According to DFT (r2SCAN), the 13 O atoms (those within 4 Å of the defect) at an O vacancy (charge +2; the missing O was bonded to 2 In and 2 Zn; nearest metals Zn at 2.3 Å, Zn at 2.4 Å, In at 2.4 Å, In at 2.7 Å and Zn at 2.9 Å) in amorphous In-Zn-O with In:Zn = 1:5 (remark: not checked against measurements; a learned potential made the glass; without the cell's charged background, about 0.2 eV higher per unit of positive charge) has a mean O 1s ΔBE (initial state, same atoms, defective minus defect-free) of 0.30 eV.